Computed values

Q: What does HISS give for Li4Ca3Si2N6 [C2/m]?
A: The calculated band gap by HISS is 4.47 eV and the calculated excess of the least direct gap over the band gap by HISS is 0.21 eV.

Task: estimate the HISS result for monoclinic InAlO₃ [C2/c, monoclinic].
Answer: calculated band gap by HISS 5.13 eV and calculated excess of the least direct gap over the band gap by HISS 0.19 eV